Formula & Space group & Theory & Electronic DOS in a window of about ±0.2 eV centered on the Fermi energy [states/eV per atom] \\
\hline
WHfSiGe$_3$ & C2 & PBEsol & 0.373 \\